{"formula": "C8H6ClNO", "sg": "P2_1/c", "xc": "r2SCAN+rVV10", "mean atoms-in-molecules (AIM) basin volume for C [Å^3]": 9.5, "mean atoms-in-molecules (AIM) basin volume for H [Å^3]": 5.9, "mean atoms-in-molecules (AIM) basin volume for O [Å^3]": 18.0, "mean atoms-in-molecules (AIM) basin volume for N [Å^3]": 13.2, "mean atoms-in-molecules (AIM) basin volume for Cl [Å^3]": 31.9}
{"formula": "La12Fe2In3", "sg": "I4/mmm", "xc": "r2SCAN", "number of 5d electrons per lanthanum atom in filled states": 2.2, "occupied La 5d band center relative to the Fermi level [eV]": -1.24, "number of 4f electrons per lanthanum atom in filled states": 0.1, "occupied La 4f band center relative to the Fermi level [eV]": -0.90, "number of 3d electrons per iron atom in filled states": 6.7, "occupied Fe 3d band center relative to the Fermi level [eV]": -2.53}
{"formula": "CaRhCuGe2", "sg": "I-4m2", "xc": "r2SCAN", "ħω_p (intraband, unscreened) [eV]": 5.07, "lowest principal unscreened plasma frequency [eV]": 5.02, "lowest plasmon energy [eV]": 15.19, "LSPR quality factor −ε′/ε″ (λ = 633 nm)": 0.70, "solar-weighted absorptance of an optically thick sample [%]": 40, "VLT (10 nm film) [%]": 52}
{"formula": "HgTiTeO6", "sg": "P-31c", "xc": "r2SCAN", "electron eff. mass (ab plane) [mₑ]": 0.37, "electron mass parallel to the c-axis [mₑ]": 0.51}